Simulation summary

At the HSE06 level, CaSbF5 in P2_1/c shows a high-frequency dielectric constant ε∞ of 2.47, an optical index n of 1.57, a Δn of 0.061, a below-gap reflectance of 0.049 and an electronic polarizability αe of 7.96 Å³ per formula unit. At the HSE06 level, triple perovskite Ba3CoTa2O9 shows a high-frequency dielectric constant ε∞ of 4.33, an optical index n of 2.08, a Δn of 0.015, a below-gap reflectance of 0.123 and an electronic polarizability αe of 25.9 Å³ per formula unit.